Computed values

compound  space group  case  theory  remark  me* [m0]  measured
MnCl3  R3, rhombohedral  -  DFT-LDA  doubtful: the gap is so narrow that the bands may be inverted  1.66  -
Al2In2PAs3  Pm, monoclinic  -  optB88-vdW  -  0.08  -
Ba2TiPbO6  Amm2  -  r2SCAN meta-GGA  -  0.48  -
GeSiO4  P21/c  on the lattice of SnSiO4  r2SCAN meta-GGA  -  0.19  -
rutile (TiO2)  -  under an applied pressure of 12 GPa  GFN1-xTB (tight binding)  -  1.00  TiO2 (anatase, I41/amd) at ambient pressure: electron mass = 1 m_e (smallest effective mass, slightly oxygen-deficient)
Y2Si3O9  P63/mcm, hexagonal  constrained to the La2Si3O9 lattice  DFT (PBE)  -  0.63  -
AlSc4YN6  Cm, monoclinic  -  rSCAN  -  0.25  -
BiAl2PO8  P222, orthorhombic  -  DFT-LDA  -  0.92  -